DFT results

crystal	space group	system	functional	remark	substitution energy E_sub [eV]
Hf3Te2	I4/mmm	substitutional sodium impurity at the hafnium site (NaHf) (13-fold site), 1 in 15	rev-vdW-DF2	doubtful: it includes the strain energy of another functional's geometry	1.4